{"compound": "a-InGaZnO4 model prepared by cooling at 3 K/ps", "system": "O atom (bonded to 1 In, 1 Ga and 2 Zn; 2.90 Å from the defect) at interstitial H (charge -1; as a hydroxyl; nearest metals Ga at 2.4 Å, Ga at 2.5 Å, Zn at 2.5 Å, Ga at 2.6 Å and In at 2.7 Å)", "method": "HSE06 on r²SCAN geometries", "remark": "such values missed their lab check; a learned potential made the glass; metals trap two of the electrons, and in HSE06 such forms are almost never as stable as charge +1; includes a lasting rearrangement of the glass", "quadrupole coupling C_Q of ¹⁷O [MHz]": -3.93}